compound & symmetry & theory & mixing energy relative to Ge₂N₂O and Si₂N₂O in the Imm2 structure [meV atom⁻¹] \\
\hline
SiGeN₂O & Cc, no. 9 & PBE+D3(BJ) & 5.868 \\